First-principles data

| formula | space group | functional | E$_{f}$ [eV atom⁻¹] |
|---|---|---|---|
| LiInPtSn | F-43m | WC | -0.48 |